{"formula": "InZr3N2", "sg": "P63/mmc", "case": "face: (0 0 1), rich: N", "xc": "DFT (r2SCAN)", "surface energy of the most stable (001) termination in the N-rich limit [J/m^2]": 1.00, "Φ of the (001) surface (lowest-energy termination, N-rich limit) [eV]": 4.04}
{"formula": "MgMoN2", "sg": "P63/mmc", "case": "face: (0 0 1), rich: N", "xc": "DFT (r2SCAN)", "surface energy of the most stable (001) termination in the N-rich limit [J/m^2]": 2.73}